Calculated properties

When a manganese dopant on a cobalt site (MnCo) in ScCoTiSi2 in C2/m, monoclinic (1 in 6) is calculated with PBEsol, the average DOS within approximately ±0.4 eV of the Fermi level is 0.667 states/eV per atom.
We ran LDA on a neutral vacancy on the aluminum sublattice (VAl) (next to 8 Ag and 4 Al) in Ag4CuAl3 in P2/m, monoclinic (32-atom cell) and found that its average DOS within approximately ±0.4 eV of the Fermi level is 0.278 states/eV per atom.
We ran MS0 on an antimony dopant on a selenium site (SbSe) in 2H-tantalum(IV) selenide (25% Sb) and found that its average DOS within approximately ±0.4 eV of the Fermi level is 0.584 states/eV per atom.
We ran PBEsol on a cadmium dopant on a gallium site (CdGa) (8-fold site) in Sr2Pt4PdGa3 in P-4m2, tetragonal (1 in 12) and found that its average DOS within approximately ±0.4 eV of the Fermi level is 0.403 states/eV per atom.
We ran MS0 on a neutral vacancy on the titanium sublattice (VTi) in WTi2SnS8 in C2/m, monoclinic (36-atom cell) and found that its average DOS within approximately ±0.4 eV of the Fermi level is 0.275 states/eV per atom.
We ran optPBE-vdW on a neutral aluminum-on-gold antisite defect (AlAu) (site 2 of 3) in Ba4Au3Al in Pmm2, orthorhombic (32-atom cell) and found that its average DOS within approximately ±0.4 eV of the Fermi level is 0.840 states/eV per atom.
We ran r²SCAN on a strontium dopant on a lanthanum site (SrLa) in rhombohedral LaNiO3 (1 in 8) and found that its average DOS within approximately ±0.4 eV of the Fermi level is 0.106 states/eV per atom, its spin polarization around the Fermi energy is 82.22 %, its cell spin magnetic moment is 7 μB and its largest atomic spin magnetic moment is 0.926 μB.
When a molybdenum dopant on a vanadium site (Mo_V) in 1T-vanadium(IV) sulfide in P-3m1, trigonal (1 in 9) is calculated with r²SCAN+D3(BJ), the average DOS within approximately ±0.4 eV of the Fermi level is 0.464 states/eV per atom, the spin polarization around the Fermi energy is 41.73 %, the cell spin magnetic moment is 4.069 μB and the largest atomic spin magnetic moment is 0.688 μB.
We ran PBEsol on a neutral vacancy on the platinum sublattice (VPt) in Ru3PtPd2Si3 in Pm, monoclinic (36-atom cell) and found that its average DOS within approximately ±0.4 eV of the Fermi level is 0.712 states/eV per atom.
We ran TM on Ba2Sr4Bi3O2 in I4/mmm, tetragonal and found that its average DOS within approximately ±0.4 eV of the Fermi level is 0.577 states/eV per atom.
We ran optB86b-vdW on a selenium dopant on a sulfur site (SeS) (site 7 of 10) in Ta3NbMoS10 in Cm, monoclinic (1 in 30) (remark: doubtful: the average over energy may be far from the value at the Fermi level itself, and can even change the other way) and found that its average DOS within approximately ±0.4 eV of the Fermi level is 0.538 states/eV per atom.
When Mo2Ga2C in P6_3/mmc, hexagonal is calculated with HSE06, the average DOS within approximately ±0.4 eV of the Fermi level is 0.310 states/eV per atom, the Hill shear modulus is 103.2 GPa, the E_Hill is 259.1 GPa, the single-crystal elastic constant C11 is 297.8 GPa, the single-crystal elastic constant C12 is 91.30 GPa and the single-crystal elastic constant C13 is 107.5 GPa.